PtIrNi2Al4 in Pmm2
functional: HSE06
remark: doubtful: it includes the strain energy of another functional's geometry
heat of formation: -0.92 eV/atom

monoclinic Ba4NP in P2/m
functional: HSE06
DOS within ~0.2 eV of EF: 0.422 states/eV per atom

trigonal ordered In0.5Ga0.5As in P3m1
functional: HSE06
atomic volume: 25.7 Å3/atom

tetragonal Au2MgMnN2Ni4 in I4/mmm, -3% biaxial strain parallel to (100)
functional: r²SCAN
remark: not the ground state
DOS within ~0.2 eV of EF: 0.399 states/eV per atom
spin polarisation in the vicinity of the Fermi level: 1.53 %
highest spin moment of any atom: 3.122 Bohr magnetons
strain energy Es: 19.87 meV per atom
average in-plane stress (σxx + σyy)/2 (tensile > 0): -9.623 GPa

tetragonal ordered PdAl0.5Ga0.5 in P4/mmm
functional: LDA
atomic volume: 13.8 Å3/atom

rutile MoO2 in P42/mnm, +2.4% shear strain between [110] and [001]
functional: PBEsol
DOS within ~0.2 eV of EF: 0.548 states/eV per atom
spin polarisation in the vicinity of the Fermi level: 35.55 %
highest spin moment of any atom: 1.200 Bohr magnetons
strain energy Es: 2.005 meV per atom
shear stress τ: 2.373 GPa

cubic Cu7Ni in Fm-3m
functional: r²SCAN
crystal density: 9.271 g cm⁻³
mean nearest-neighbor separation: 2.517 angstrom
cell parameter a: 7.119 angstrom
average Ni-site bond length (12 nearest neighbors): 2.517 angstrom

tetragonal ordered Y2Si0.5Ge0.5S in I-4m2
functional: HSE06
remark: without LO-TO splitting
highest-frequency Γ mode without LO–TO splitting: 295 cm-1

Cd4HgTe5 in R3m, at 8 GPa
functional: Stillinger-Weber (force field)
atomic volume: 29.1 Å3/atom

spinel MgO4V2, ε_[001] = -0.8%, uniaxial
functional: SevenNet-0 (machine-learned potential)
remark: not the ground state
lowest ω_opt(Γ) (< 0 if imaginary): -48.29 cm-1

monoclinic ordered SrPtSi1.5Ge1.5 in C2
functional: AM05
heat of formation: -0.68 eV/atom

monoclinic ordered Rb1.25K0.75S in Pm
functional: mBEEF
conduction-band effective mass: 0.37 m0

orthorhombic AgAu2Ni2Sn in Imm2
functional: HSE06
DOS within ~0.4 eV of EF: 0.481 states/eV per atom
highest zone-center phonon frequency of the computed cell: 276.9 cm-1

hexagonal NiSbTi in P6_3mc
functional: HSE06
computed VBM–CBM gap: 0.00 eV

RuSn in P213
functional: HSE06
computed VBM–CBM gap: 0.42 eV

tetragonal In2O5Sr2 in I-42m, in the Ba2In2O5 lattice
functional: HLE16
average ε∞: 3.428
directionally averaged long-wavelength refractive index: 1.851
birefringence n∥ − n⊥ relative to the optic axis: -0.028

trigonal BGa3N3P in P3m1
functional: HSE06
remark: doubtful: it includes the strain energy of another functional's geometry
heat of formation: -0.51 eV/atom

orthorhombic HMgN in Ama2
functional: AFQMC
cohesion energy: 3.652 eV/atom

MoGe in Cmcm, on the lattice of MoSi
functional: HSE12
computed VBM–CBM gap: 0.00 eV

monoclinic CoCu10Ni in C2/m
functional: optB88-vdW
remark: doubtful: it includes the strain energy of another functional's geometry
mixing enthalpy with respect to C2/m NiCu5 and C2/m CoCu5: -0.077 meV per atom

rhombohedral HfO6Sc2Zn in R3
functional: LDA+U
εs: 19.2

BaZnCu2P2 in P-3m1
functional: PBEsol
lowest ω_opt(Γ) (< 0 if imaginary): 58.34 cm-1

rhombohedral F6PdSi in R-3m
functional: PET-MAD-S 1.6 (machine-learned potential)
lowest ω_opt(Γ) (< 0 if imaginary): -168.7 cm-1

rhombohedral AuClO2Sr2 in R-3m
functional: PBEsol
G_VRH: 18.03 GPa
Young's modulus E in the Hill approximation: 48.72 GPa
elastic tensor component C11: 85.95 GPa
elastic tensor component C12: 47.55 GPa
elastic tensor component C13: 35.28 GPa

Mn2As in P4/nmm
functional: PBEsol+SOC
magnetic moment per atom: 1.97 Bohr magnetons per atom

rhombohedral Ta4V in R-3m
functional: PBEsol
K0: 204 GPa

monoclinic AuGaO8Se2 in C2/m
functional: r²SCAN
crystal density: 5.035 g cm⁻³
mean nearest-neighbor separation: 1.704 angstrom
cell parameter a: 8.504 angstrom
unit cell dimension b: 5.375 angstrom
c-axis length: 8.100 angstrom
lattice parameter β (conventional cell): 100.1 degrees

orthorhombic Ir2Mo2RhRu3 in Amm2
functional: r2SCAN+SOC
atomic volume: 14.1 Å3/atom

NaScBi2O6 in R3, +3% biaxial strain in the (0001) plane
functional: PBEsol
atomic volume: 14.4 Å3/atom

CsAcTeSe in R3m, +1% uniaxial strain along [11-20]
functional: rev-vdW-DF2
strain energy Es: 0.456 meV per atom
σ (uniaxial, tension positive): 0.354 GPa

Be3Hg2SSe4 in R3m
functional: r²SCAN
computed minimum vertical band gap: 0.220 eV

rhombohedral Co3IrSc2 in R-3m
functional: PBEsol
elastic tensor component C33: 331.9 GPa
elastic tensor component C44: 85.05 GPa
isotropic Poisson ratio (VRH): 0.310
polycrystalline longitudinal elastic wave velocity vl: 5.773 km/s
transverse elastic wave velocity in the polycrystal: 3.030 km/s
θD^el: 422.0 K